{"formula": "Si0.5Ge0.5(100)-(2×1):Cl (one Cl per dimer atom)", "case": "etch step (*Ge)SiCl3 → *GeCl + SiCl2(g) (SiCl2 leaving; once the site has reacted with 2 HCl), initial-state bond distances at the Si site: 2.03, 2.03 and 2.04 Å to Cl, 2.43 Å to Ge, with two of these bonds (2.03, 2.43 Å) breaking, surface cell of 1.22 nm²", "xc": "r2SCAN+rVV10", "remark": "includes the strain of a crowded layer; one random arrangement of the alloy", "Ge-Cl distance at the transition state (a bond that the reaction forms) [Å]": 2.60, "Si-Cl distance at the transition state (a bond that the reaction breaks) [Å]": 2.29, "Si-Ge distance at the transition state (a bond that the reaction breaks) [Å]": 3.18}
{"formula": "Ge(100)-(2×1) slab fully Cl-capped at the dimers, one Cl per dimer atom", "case": "etch step (*Ge)GeCl3 + HCl(g) → *GeH + GeCl4(g) (HCl breaking the last Ge-Ge back bond; once the site has reacted with 2 HCl), surface unit cell of 1.28 nm²", "xc": "r2SCAN+rVV10", "remark": "includes the strain of a crowded layer; its electronic state is in doubt; the saddle covers only a later part of the step; the saddle may be that of another motion", "Ge-Cl distance at the transition state (a bond that the reaction forms) [Å]": 3.10, "Ge-H distance at the transition state (a bond that the reaction forms) [Å]": 2.37, "Cl-H distance at the transition state (a bond that the reaction breaks) [Å]": 1.32, "Ge-Ge distance at the transition state (a bond that the reaction breaks) [Å]": 6.60, "lower bound on the transition state's imaginary frequency [cm-1]": 16}
{"formula": "Si(100)-(2×1) slab fully Cl-capped at the dimers, one Cl per dimer atom", "case": "etch step (*Si)2GeCl2 + Cl2(g) → (*Si)GeCl3 + *SiCl (Cl2 breaking the Ge-Si back bond; once the site has reacted with 1 Cl2; Ge in place of the reacting Si atom), surface unit cell of 1.18 nm²", "xc": "r2SCAN+rVV10", "remark": "includes the strain of a crowded layer", "Ge-Cl distance at the transition state (a bond that the reaction forms) [Å]": 4.46, "Si-Cl distance at the transition state (a bond that the reaction forms) [Å]": 2.99, "Cl-Cl distance at the transition state (a bond that the reaction breaks) [Å]": 2.10, "Ge-Si distance at the transition state (a bond that the reaction breaks) [Å]": 2.69, "lower bound on the transition state's imaginary frequency [cm-1]": 43}